Computed values

Compound	System	Theory	Result
CH3 adsorbed on Si-terminated PtSi(011) (axes b < a < c) precovered with 17.7 Pt per nm²	1.58 nm² cell	rev-vdW-DF2	shortest bond from adsorbate C to surface Pt 2.06 Å; C-H bond length within the adsorbate 1.10 Å
CH₂C(O)CCHCHC/Pt(111)	-	rev-vdW-DF2	shortest bond from adsorbate C to surface Pt 1.94 Å; longest C-C bond length within the adsorbate 1.51 Å; C-O bond length within the adsorbate 1.22 Å